{"formula": "free-standing α-PbO2-type (Pbcn) TiO2(001) slab with 6 cation layers", "case": "indices defined for lattice constants 4.5, 5.5, 4.9 Å, nothing adsorbed", "xc": "r2SCAN+rVV10", "remark": "not checked against measurements; these methods wrongly put other TiO2 phases below rutile", "relative energy with respect to the bulk rutile phase (P42/mnm) [meV per cation]": 373.7, "E_rel of the parent bulk (ref. bulk rutile, P42/mnm) [meV per cation]": -26.6}